First-principles data

Formula & System & Functional & Calculated Γ-point energy gap Eg in a supercell with 96 sheet atoms [eV] \\
\hline
one NH3 molecule on free-standing monolayer h-BN with a triangular nine-atom hole (six B and three N) whose 9 rim atoms each carry one H & at its physisorption site & HSE06-D3(BJ) on r2SCAN+rVV10 geometries & 5.26 \\